First-principles data

NbRhSn (F-43m, cubic) by DFT (r2SCAN) -> formation energy -0.58 eV/atom
Sc2SnP (Cmcm, orthorhombic) by rVV10 (remark: doubtful: it includes the strain energy of another functional's geometry) -> formation energy -0.95 eV/atom
AuNi2In (I-4m2, tetragonal) by PET-OMat-S (machine-learned potential) -> formation energy -0.05 eV/atom
Sc4YAl3N8 (R3m, rhombohedral) by WC (remark: doubtful: it includes the strain energy of another functional's geometry) -> formation energy -1.92 eV/atom
Mg3PCl3 (Pm-3m, cubic) by DFT (PBEsol) -> formation energy -1.43 eV/atom
Y2ZnNiB2N2 (P-4m2, tetragonal) by MACE-MPA-0 (machine-learned potential) -> formation energy -0.98 eV/atom
BaIrGe (P4/nmm, tetragonal) by DFT (r2SCAN) -> formation energy -0.67 eV/atom
Rb2AuF (R-3m) by SevenNet-0+D3(BJ) (machine-learned potential) -> formation energy -1.37 eV/atom
Bi4SSe3Te2 (R3m, rhombohedral) by rVV10 -> formation energy -0.33 eV/atom
TiCu5 (Cmmm, orthorhombic) by SevenNet-l3i5 (machine-learned potential) -> formation energy -0.02 eV/atom
TiZn2Al (P4/mmm) by DFT-LDA (remark: doubtful: it includes the strain energy of another functional's geometry) -> formation energy -0.35 eV/atom
PtZnIn2 (P63/mmc, hexagonal) by hybrid DFT (HSE06) -> formation energy -0.34 eV/atom
Ca3GeF2 (Cmcm, orthorhombic) by PET-MAD-S 1.6 (machine-learned potential) -> formation energy -2.42 eV/atom
Zr2CuGe (P4/mmm, tetragonal) by hybrid DFT (HSE06) -> formation energy -0.44 eV/atom
WTa5C6 (C222, orthorhombic) by PET-OMat-S (machine-learned potential) -> formation energy -0.01 eV/atom
CsRbS (P42/mmc, tetragonal) by hybrid DFT (HSE06) -> formation energy -1.07 eV/atom
TaWMoN3 (R3) by DFT (PBEsol) -> formation energy -0.72 eV/atom
LaYCu2Ga6 (Amm2, orthorhombic) by BLYP (remark: doubtful: it includes the strain energy of another functional's geometry) -> formation energy -0.40 eV/atom
MgCd2ZnO4 (Pmm2) by DFT (r2SCAN) -> formation energy -1.68 eV/atom
Ba4ZnBi5 (C2/m, monoclinic) by optB88-vdW -> formation energy -0.76 eV/atom
Ga3Al2N3As2 (R3m, rhombohedral) by DFT (r2SCAN) -> formation energy -0.43 eV/atom
CaRhCu4 (F-43m, cubic) by DFT (r2SCAN) -> formation energy -0.08 eV/atom
YIrAl4Si2 (P4/mmm, tetragonal) by hybrid DFT (HSE06) -> formation energy -0.65 eV/atom
MnRhTe (F-43m, cubic) by DFT-LDA -> formation energy -0.02 eV/atom